Relaxed structures from a DFT study of Hg on Zn's site at the threading edge (a-type) dislocation in ZnO (P63mc)

They can include metastable forms and reference structures, such as a clean host or a free molecule. Learned potentials proposed many of the starting structures, and made any amorphous part.

The defect in the dipole's cell (HgO340Zn339), relaxed in r2SCAN:
680
Lattice="27.3351 0 0 1.646 28.0585 -0.0001 0 0 10.4225" pbc="T T T"
Zn 21.321 14.105 0.001
Zn 19.816 17.003 0
Zn 7.657 17.758 -0.001
Zn 21.336 19.682 0.172
O 3.358 8.869 1.949
O 9.132 9.23 1.94
O 6.193 9.258 1.933
O 4.572 11.99 1.942
O 10.75 11.972 1.946
O 7.67 12.116 1.949
O 27.356 14.512 1.95
O 3.012 14.763 1.949
O 22.81 17.018 1.944
O 19.839 17.061 1.95
O 25.761 17.329 1.946
O 18.578 20.193 1.949
O 24.068 20.158 1.942
O 27.061 20.348 1.949
O 19.633 0.181 1.984
O 23.01 0.202 1.981
O 16.257 0.261 1.983
O 26.439 0.331 1.979
O 12.834 0.449 1.983
O 2.558 0.515 1.979
O 9.406 0.639 1.985
O 6 0.652 1.986
O 17.958 2.928 1.978
O 21.322 2.896 1.978
O 24.702 2.945 1.976
O 14.575 3.042 1.979
O 0.791 3.079 1.976
O 11.146 3.248 1.984
O 4.251 3.281 1.982
O 7.698 3.454 1.998
O 19.663 5.643 1.973
O 22.992 5.644 1.972
O 16.332 5.717 1.973
O 26.342 5.721 1.97
O 2.405 5.883 1.97
O 12.967 5.867 1.974
O 9.524 6.15 1.986
O 5.869 6.187 1.986
O 21.326 8.443 1.966
O 18.147 8.498 1.965
O 24.51 8.491 1.963
O 15.015 8.643 1.962
O 27.653 8.639 1.959
O 11.973 8.853 1.954
O 19.775 11.31 1.961
O 22.875 11.302 1.96
O 25.948 11.445 1.956
O 16.709 11.463 1.959
O 1.623 11.687 1.951
O 13.697 11.687 1.955
O 21.321 14.13 1.954
O 24.363 14.241 1.95
O 18.287 14.272 1.954
O 15.293 14.526 1.954
O 12.302 14.758 1.952
O 6.096 14.915 1.955
O 9.231 14.912 1.956
O 16.882 17.36 1.951
O 1.433 17.564 1.952
O 13.873 17.571 1.956
O 4.514 17.704 1.955
O 10.799 17.704 1.957
O 7.659 17.758 1.963
O 21.348 20.005 2.006
O 15.564 20.369 1.954
O 2.85 20.473 1.957
O 6.043 20.517 1.954
O 9.26 20.521 1.956
O 12.445 20.485 1.96
O 21.273 22.741 1.998
O 17.788 22.931 1.98
O 24.765 22.881 1.979
O 14.37 23.137 1.971
O 28.215 23.089 1.968
O 4.253 23.238 1.959
O 7.645 23.275 1.989
O 11.027 23.264 1.962
O 19.594 25.535 1.988
O 22.964 25.51 1.987
O 26.395 25.643 1.981
O 16.167 25.719 1.982
O 2.511 25.829 1.979
O 12.744 25.911 1.983
O 5.924 25.97 1.975
O 9.364 25.999 1.976
Zn 23.042 21.81 2.54
Zn 19.491 21.89 2.549
Zn 5.944 22.398 2.524
Zn 9.346 22.402 2.526
Zn 7.65 25.178 2.545
Zn 16.241 2.145 2.597
Zn 19.633 2.06 2.598
Zn 23.023 2.083 2.597
Zn 26.444 2.213 2.595
Zn 12.816 2.336 2.597
Zn 2.564 2.399 2.595
Zn 6.01 2.548 2.598
Zn 9.38 2.533 2.598
Zn 17.981 4.8 2.598
Zn 21.328 4.768 2.599
Zn 24.683 4.819 2.597
Zn 14.618 4.916 2.596
Zn 0.739 4.952 2.594
Zn 11.196 5.123 2.599
Zn 4.19 5.155 2.598
Zn 7.693 5.36 2.602
Zn 19.721 7.507 2.603
Zn 22.932 7.508 2.602
Zn 16.536 7.574 2.602
Zn 26.127 7.577 2.599
Zn 1.922 7.703 2.595
Zn 13.418 7.694 2.598
Zn 4.934 7.894 2.593
Zn 10.399 7.872 2.596
Zn 21.323 10.297 2.604
Zn 24.459 10.345 2.601
Zn 18.192 10.351 2.603
Zn 15.122 10.498 2.598
Zn 27.54 10.492 2.595
Zn 3.214 10.718 2.586
Zn 12.113 10.705 2.589
Zn 6.154 11.085 2.602
Zn 9.17 11.061 2.605
Zn 22.88 13.145 2.6
Zn 19.758 13.154 2.602
Zn 16.699 13.313 2.595
Zn 25.955 13.294 2.592
Zn 1.612 13.542 2.586
Zn 13.708 13.543 2.589
Zn 4.602 13.83 2.597
Zn 10.716 13.814 2.598
Zn 7.662 13.952 2.605
Zn 21.312 15.958 2.602
Zn 18.252 16.113 2.592
Zn 24.398 16.078 2.589
Zn 15.296 16.383 2.59
Zn 27.354 16.367 2.587
Zn 3.022 16.614 2.593
Zn 12.289 16.609 2.595
Zn 6.1 16.765 2.6
Zn 9.214 16.761 2.601
Zn 22.785 18.833 2.598
Zn 19.876 18.885 2.606
Zn 17.003 19.216 2.589
Zn 25.637 19.181 2.585
Zn 1.326 19.421 2.588
Zn 13.969 19.428 2.591
Zn 4.459 19.562 2.596
Zn 7.652 19.618 2.602
Zn 10.842 19.562 2.598
Zn 16.034 22.191 2.569
Zn 26.533 22.159 2.561
Zn 2.602 22.328 2.581
Zn 12.667 22.34 2.586
Zn 21.275 24.625 2.592
Zn 24.709 24.749 2.588
Zn 17.837 24.803 2.589
Zn 14.41 25.01 2.591
Zn 28.163 24.959 2.588
Zn 4.253 25.102 2.598
Zn 11.029 25.127 2.602
Zn 19.573 27.423 2.596
Zn 22.971 27.395 2.596
Zn 26.399 27.525 2.594
Zn 16.148 27.605 2.594
Zn 2.519 27.711 2.592
Zn 12.723 27.797 2.594
Zn 5.954 27.85 2.6
Zn 9.346 27.877 2.603
Zn 7.653 8.382 2.779
O 4.918 7.894 4.548
O 6.174 11.033 4.549
O 24.407 16.058 4.547
O 19.856 18.836 4.547
O 22.788 18.794 4.539
O 5.751 22.298 4.488
O 9.537 22.303 4.491
O 7.649 25.383 4.51
O 19.633 2.075 4.586
O 23.021 2.102 4.585
O 16.242 2.161 4.587
O 26.441 2.239 4.583
O 2.557 2.435 4.585
O 12.817 2.355 4.588
O 9.389 2.548 4.593
O 6.006 2.561 4.591
O 17.984 4.813 4.579
O 21.327 4.782 4.579
O 24.68 4.836 4.577
O 14.622 4.931 4.58
O 0.734 4.976 4.576
O 11.196 5.142 4.587
O 4.194 5.176 4.585
O 7.698 5.324 4.604
O 19.721 7.512 4.57
O 22.93 7.515 4.569
O 16.539 7.575 4.567
O 26.122 7.583 4.564
O 1.916 7.706 4.557
O 13.422 7.694 4.561
O 10.408 7.871 4.554
O 7.645 8.058 4.611
O 18.188 10.346 4.567
O 21.322 10.296 4.567
O 24.461 10.342 4.564
O 15.116 10.487 4.563
O 27.545 10.483 4.56
O 3.22 10.717 4.553
O 12.106 10.701 4.557
O 9.147 11.004 4.553
O 19.753 13.144 4.562
O 22.883 13.136 4.561
O 16.686 13.297 4.559
O 25.966 13.28 4.556
O 1.621 13.529 4.555
O 13.698 13.529 4.559
O 4.619 13.806 4.556
O 10.698 13.787 4.559
O 7.662 13.924 4.559
O 21.311 15.94 4.555
O 18.239 16.089 4.552
O 15.294 16.37 4.56
O 27.353 16.356 4.556
O 3.021 16.588 4.558
O 12.289 16.582 4.561
O 6.107 16.747 4.563
O 9.208 16.744 4.565
O 17.016 19.206 4.559
O 25.618 19.176 4.553
O 1.312 19.403 4.561
O 13.981 19.41 4.565
O 4.43 19.518 4.566
O 10.869 19.518 4.568
O 7.652 19.618 4.58
O 19.455 21.914 4.591
O 23.093 21.858 4.592
O 16.032 22.191 4.577
O 26.54 22.163 4.573
O 2.566 22.323 4.574
O 12.705 22.334 4.576
O 21.274 24.607 4.604
O 17.835 24.821 4.59
O 24.712 24.774 4.589
O 14.413 25.028 4.585
O 28.162 24.984 4.582
O 4.252 25.124 4.591
O 11.029 25.144 4.593
O 19.574 27.433 4.593
O 22.969 27.407 4.592
O 16.149 27.625 4.588
O 26.399 27.552 4.586
O 2.514 27.739 4.584
O 12.729 27.814 4.588
O 5.936 27.906 4.587
O 9.361 27.928 4.589
Zn 5.92 6.233 5.148
Zn 19.632 0.195 5.206
Zn 23.007 0.22 5.203
Zn 16.259 0.277 5.202
Zn 26.436 0.358 5.2
Zn 12.836 0.47 5.201
Zn 2.545 0.556 5.202
Zn 5.999 0.671 5.195
Zn 9.42 0.664 5.204
Zn 17.958 2.942 5.202
Zn 21.322 2.911 5.202
Zn 24.701 2.964 5.199
Zn 0.788 3.107 5.196
Zn 14.575 3.059 5.198
Zn 4.255 3.307 5.192
Zn 11.146 3.272 5.196
Zn 7.698 3.439 5.196
Zn 19.662 5.648 5.198
Zn 16.328 5.72 5.192
Zn 22.992 5.651 5.197
Zn 26.347 5.729 5.188
Zn 2.424 5.891 5.17
Zn 12.953 5.872 5.177
Zn 9.483 6.179 5.154
Zn 21.325 8.438 5.204
Zn 18.147 8.49 5.203
Zn 24.51 8.485 5.201
Zn 15.017 8.631 5.199
Zn 27.65 8.627 5.196
Zn 11.983 8.846 5.195
Zn 3.345 8.865 5.192
Zn 6.201 9.217 5.205
Zn 9.113 9.182 5.21
Zn 19.771 11.296 5.209
Zn 22.878 11.289 5.208
Zn 16.701 11.447 5.203
Zn 25.955 11.431 5.201
Zn 1.626 11.676 5.194
Zn 13.694 11.674 5.197
Zn 10.735 11.947 5.198
Zn 4.584 11.968 5.195
Zn 7.669 12.097 5.207
Zn 21.321 14.105 5.212
Zn 18.27 14.247 5.204
Zn 24.379 14.219 5.203
Zn 15.281 14.515 5.195
Zn 27.367 14.502 5.192
Zn 3.022 14.743 5.199
Zn 12.291 14.736 5.201
Zn 6.101 14.903 5.205
Zn 9.225 14.9 5.207
Zn 19.817 17.004 5.212
Zn 22.829 16.968 5.208
Zn 25.766 17.329 5.191
Zn 16.875 17.356 5.194
Zn 1.436 17.553 5.198
Zn 13.868 17.559 5.201
Zn 4.509 17.676 5.21
Zn 10.803 17.676 5.212
Zn 7.658 17.753 5.206
Zn 18.586 20.191 5.202
Zn 24.048 20.156 5.199
Zn 27.05 20.348 5.198
Zn 15.571 20.367 5.202
Zn 2.836 20.472 5.196
Zn 6.006 20.495 5.207
Zn 9.295 20.5 5.208
Zn 12.457 20.482 5.199
Zn 21.279 22.701 5.208
Zn 17.792 22.946 5.205
Zn 24.765 22.899 5.205
Zn 28.191 23.109 5.201
Zn 4.202 23.249 5.21
Hg 7.642 23.24 5.207
Zn 14.396 23.153 5.204
Zn 11.077 23.271 5.211
Zn 19.599 25.538 5.205
Zn 22.959 25.513 5.205
Zn 16.169 25.739 5.203
Zn 26.392 25.667 5.203
Zn 2.504 25.859 5.201
Zn 12.751 25.933 5.202
Zn 5.919 26.024 5.202
Zn 9.369 26.049 5.204
Zn 21.336 19.685 5.384
O 6.193 9.258 7.145
O 19.633 0.181 7.195
O 23.01 0.202 7.193
O 16.257 0.261 7.194
O 26.44 0.33 7.191
O 12.833 0.447 7.195
O 2.557 0.513 7.194
O 9.408 0.637 7.201
O 6 0.656 7.194
O 17.958 2.928 7.19
O 21.322 2.896 7.189
O 24.703 2.945 7.188
O 14.575 3.042 7.191
O 0.791 3.079 7.189
O 11.146 3.248 7.196
O 4.25 3.281 7.194
O 7.699 3.454 7.21
O 19.663 5.643 7.184
O 22.992 5.644 7.184
O 16.332 5.717 7.185
O 26.342 5.721 7.182
O 2.405 5.883 7.181
O 12.967 5.867 7.185
O 9.524 6.15 7.197
O 5.869 6.187 7.197
O 21.326 8.443 7.177
O 18.147 8.498 7.177
O 24.51 8.491 7.175
O 15.015 8.643 7.174
O 27.653 8.639 7.17
O 3.359 8.869 7.161
O 11.973 8.853 7.166
O 9.132 9.23 7.151
O 19.774 11.31 7.172
O 22.875 11.302 7.171
O 25.948 11.445 7.167
O 16.709 11.463 7.171
O 1.624 11.687 7.163
O 13.697 11.687 7.167
O 4.572 11.991 7.154
O 10.75 11.973 7.157
O 7.67 12.117 7.161
O 21.321 14.13 7.166
O 24.363 14.241 7.162
O 18.287 14.272 7.165
O 15.292 14.526 7.165
O 27.356 14.512 7.161
O 3.013 14.764 7.162
O 12.302 14.759 7.166
O 6.097 14.918 7.166
O 9.229 14.915 7.168
O 22.81 17.018 7.155
O 19.839 17.061 7.161
O 25.762 17.33 7.157
O 16.881 17.361 7.163
O 1.434 17.565 7.164
O 13.871 17.571 7.167
O 4.517 17.705 7.173
O 10.797 17.705 7.174
O 7.658 17.764 7.169
O 21.348 20.005 7.219
O 18.578 20.194 7.16
O 24.068 20.159 7.153
O 27.061 20.349 7.161
O 15.564 20.37 7.166
O 2.849 20.474 7.164
O 6.038 20.546 7.174
O 9.265 20.55 7.176
O 12.447 20.485 7.167
O 21.273 22.741 7.21
O 17.787 22.932 7.193
O 24.766 22.881 7.192
O 14.37 23.139 7.188
O 28.216 23.091 7.184
O 4.274 23.225 7.191
O 11.006 23.251 7.192
O 19.594 25.535 7.2
O 22.964 25.51 7.199
O 26.396 25.643 7.192
O 16.165 25.719 7.194
O 2.515 25.827 7.187
O 12.74 25.909 7.191
O 5.948 25.965 7.191
O 9.34 25.994 7.193
O 7.645 23.276 7.456
Zn 16.241 2.145 7.809
Zn 19.633 2.06 7.81
Zn 23.023 2.083 7.809
Zn 26.444 2.212 7.807
Zn 12.816 2.335 7.809
Zn 2.564 2.4 7.808
Zn 9.38 2.534 7.811
Zn 6.01 2.55 7.808
Zn 17.981 4.8 7.81
Zn 21.328 4.768 7.81
Zn 24.683 4.818 7.808
Zn 14.618 4.916 7.808
Zn 0.739 4.952 7.806
Zn 11.196 5.123 7.811
Zn 4.19 5.155 7.809
Zn 7.693 5.36 7.813
Zn 19.721 7.507 7.814
Zn 22.932 7.508 7.813
Zn 16.536 7.574 7.813
Zn 26.127 7.577 7.811
Zn 1.922 7.703 7.806
Zn 13.418 7.694 7.81
Zn 4.934 7.894 7.805
Zn 10.399 7.872 7.808
Zn 21.323 10.297 7.815
Zn 24.459 10.345 7.813
Zn 18.192 10.351 7.815
Zn 15.122 10.498 7.81
Zn 27.54 10.492 7.807
Zn 3.214 10.718 7.798
Zn 12.113 10.705 7.801
Zn 6.154 11.085 7.814
Zn 9.17 11.061 7.817
Zn 22.88 13.145 7.812
Zn 19.758 13.154 7.813
Zn 16.699 13.313 7.806
Zn 25.955 13.294 7.803
Zn 1.612 13.542 7.798
Zn 13.708 13.543 7.801
Zn 4.604 13.83 7.809
Zn 10.715 13.814 7.81
Zn 7.662 13.952 7.818
Zn 21.312 15.958 7.814
Zn 18.251 16.113 7.804
Zn 24.398 16.078 7.801
Zn 15.295 16.383 7.801
Zn 27.355 16.367 7.798
Zn 3.021 16.614 7.808
Zn 12.289 16.609 7.81
Zn 6.105 16.766 7.814
Zn 9.209 16.763 7.815
Zn 22.785 18.833 7.809
Zn 19.876 18.885 7.817
Zn 17.003 19.216 7.8
Zn 25.637 19.182 7.796
Zn 1.325 19.422 7.799
Zn 13.969 19.429 7.802
Zn 4.456 19.563 7.8
Zn 7.652 19.627 7.798
Zn 10.844 19.563 7.802
Zn 23.042 21.81 7.753
Zn 19.491 21.89 7.762
Zn 16.035 22.191 7.783
Zn 26.532 22.159 7.776
Zn 2.6 22.326 7.79
Zn 12.669 22.338 7.795
Zn 21.275 24.625 7.804
Zn 24.709 24.749 7.799
Zn 17.837 24.804 7.801
Zn 14.408 25.012 7.804
Zn 28.165 24.961 7.801
Zn 4.261 25.105 7.797
Zn 11.021 25.129 7.801
Zn 19.574 27.423 7.808
Zn 22.971 27.396 7.808
Zn 26.399 27.525 7.807
Zn 16.149 27.605 7.807
Zn 2.518 27.708 7.807
Zn 12.724 27.794 7.81
Zn 5.955 27.856 7.804
Zn 9.345 27.882 7.808
Zn 5.932 22.391 7.856
Zn 9.358 22.395 7.857
Zn 7.649 25.197 7.856
Zn 7.653 8.382 7.99
O 22.79 18.793 9.75
O 19.633 2.074 9.798
O 23.022 2.101 9.796
O 16.241 2.16 9.798
O 26.444 2.236 9.794
O 2.564 2.421 9.797
O 12.815 2.352 9.8
O 9.383 2.535 9.805
O 6.006 2.552 9.803
O 17.983 4.813 9.791
O 21.327 4.782 9.79
O 24.681 4.835 9.789
O 14.621 4.93 9.792
O 0.737 4.971 9.788
O 11.193 5.137 9.799
O 4.194 5.174 9.796
O 7.697 5.321 9.815
O 19.721 7.512 9.782
O 22.93 7.514 9.781
O 16.538 7.575 9.779
O 26.123 7.582 9.776
O 1.916 7.705 9.768
O 13.421 7.693 9.773
O 4.918 7.893 9.76
O 10.408 7.87 9.765
O 7.645 8.058 9.823
O 18.188 10.347 9.778
O 21.322 10.296 9.779
O 24.462 10.342 9.776
O 15.115 10.488 9.775
O 27.546 10.484 9.771
O 3.221 10.718 9.764
O 12.105 10.702 9.769
O 6.175 11.034 9.761
O 9.146 11.005 9.765
O 19.752 13.144 9.774
O 22.884 13.137 9.772
O 16.685 13.298 9.771
O 25.968 13.281 9.767
O 1.625 13.534 9.767
O 13.695 13.533 9.771
O 4.619 13.809 9.767
O 10.698 13.79 9.77
O 7.662 13.928 9.771
O 21.311 15.94 9.767
O 18.237 16.089 9.764
O 24.409 16.059 9.759
O 15.29 16.372 9.771
O 27.357 16.359 9.767
O 3.03 16.601 9.773
O 12.28 16.595 9.776
O 9.207 16.749 9.778
O 6.106 16.753 9.776
O 19.855 18.835 9.758
O 17.012 19.208 9.771
O 25.622 19.178 9.765
O 1.323 19.41 9.773
O 13.97 19.416 9.776
O 4.457 19.557 9.773
O 7.652 19.61 9.771
O 10.842 19.556 9.775
O 19.451 21.915 9.803
O 23.097 21.859 9.804
O 16.017 22.194 9.79
O 26.555 22.166 9.787
O 2.61 22.331 9.782
O 12.661 22.341 9.785
O 5.957 22.407 9.841
O 9.334 22.41 9.842
O 21.274 24.607 9.816
O 17.833 24.821 9.801
O 24.715 24.773 9.801
O 14.406 25.026 9.797
O 28.168 24.982 9.794
O 4.255 25.123 9.785
O 11.027 25.143 9.788
O 7.649 25.189 9.845
O 19.574 27.432 9.804
O 22.97 27.406 9.804
O 26.401 27.549 9.798
O 16.147 27.623 9.8
O 2.519 27.734 9.797
O 12.723 27.809 9.801
O 5.954 27.869 9.793
O 9.343 27.892 9.796
Zn 19.632 0.193 10.417
Zn 23.009 0.218 10.414
Zn 16.257 0.275 10.414
Zn 26.44 0.355 10.412
Zn 2.561 0.539 10.411
Zn 12.832 0.467 10.412
Zn 9.404 0.647 10.412
Zn 5.999 0.665 10.413
Zn 17.957 2.941 10.413
Zn 21.322 2.91 10.413
Zn 24.703 2.962 10.41
Zn 0.794 3.1 10.406
Zn 14.573 3.057 10.409
Zn 4.256 3.305 10.404
Zn 11.141 3.266 10.406
Zn 7.697 3.437 10.408
Zn 19.662 5.648 10.409
Zn 22.993 5.65 10.408
Zn 16.327 5.72 10.403
Zn 26.349 5.727 10.399
Zn 2.425 5.89 10.381
Zn 12.951 5.871 10.388
Zn 5.92 6.233 10.359
Zn 9.482 6.179 10.366
Zn 21.326 8.438 10.415
Zn 18.146 8.489 10.414
Zn 24.511 8.484 10.412
Zn 15.016 8.631 10.41
Zn 27.65 8.628 10.407
Zn 11.983 8.846 10.407
Zn 3.345 8.866 10.403
Zn 6.201 9.217 10.415
Zn 9.113 9.182 10.421
Zn 19.771 11.296 10.421
Zn 22.879 11.289 10.42
Zn 16.7 11.448 10.415
Zn 25.956 11.432 10.412
Zn 1.627 11.679 10.405
Zn 13.693 11.677 10.408
Zn 10.735 11.949 10.409
Zn 4.584 11.971 10.406
Zn 7.669 12.1 10.418
Zn 18.269 14.247 10.416
Zn 24.38 14.219 10.414
Zn 15.28 14.516 10.406
Zn 27.368 14.504 10.403
Zn 12.287 14.745 10.411
Zn 3.025 14.752 10.408
Zn 6.1 14.909 10.417
Zn 9.225 14.905 10.418
Zn 22.83 16.968 10.419
Zn 25.768 17.33 10.402
Zn 16.873 17.356 10.406
Zn 1.438 17.558 10.411
Zn 13.866 17.562 10.414
Zn 4.517 17.704 10.415
Zn 10.794 17.703 10.417
Zn 18.585 20.19 10.414
Zn 24.05 20.156 10.411
Zn 27.055 20.349 10.41
Zn 15.566 20.367 10.414
Zn 2.845 20.477 10.415
Zn 6.04 20.528 10.415
Zn 9.261 20.531 10.416
Zn 12.448 20.486 10.417
Zn 21.279 22.701 10.419
Zn 17.784 22.945 10.415
Zn 24.772 22.899 10.415
Zn 28.217 23.107 10.41
Zn 14.37 23.15 10.412
Zn 4.257 23.251 10.409
Zn 7.645 23.294 10.401
Zn 11.023 23.273 10.411
Zn 19.597 25.536 10.416
Zn 22.961 25.512 10.416
Zn 16.164 25.736 10.414
Zn 26.397 25.664 10.414
Zn 2.514 25.852 10.415
Zn 12.742 25.926 10.416
Zn 5.927 25.99 10.416
Zn 9.359 26.015 10.417
